Task: estimate the r²SCAN-L result for Hf2TiSnS6Se2 [Cm, monoclinic] (remark: doubtful: it includes the strain energy of another functional's geometry).
Answer: formation enthalpy -1.3 eV per atom